Calculated properties

- AsSTh [#129]: DFT (r2SCAN) smallest principal value of the phonon-limited resistivity tensor at 300 K 25.36 micro-ohm cm